Mo1 Se6 W2 [P-6m2], ε_biax = +0.75% in the (0001) plane | evGW0@r²SCAN | calculated minimum direct energy gap: 1.975 eV
Ge2 Ni3 Ru3 Si2 [Cm], ε_biax = -1% in the (010) plane | DFT-PBEsol | average DOS within approximately ±0.2 eV of the Fermi level: 0.680 states/eV per atom | E_strain: 1.929 meV atom⁻¹ | average in-plane stress (tensile positive): -2.319 GPa
Zn2SnSiP4 [I-4] | PET-OMat-S (machine-learned potential) | heat of formation: -0.26 eV per atom
C2 Ga1 In1 Zr4 [R-3m] | vdW-DF | calculated E_gap: 0.00 eV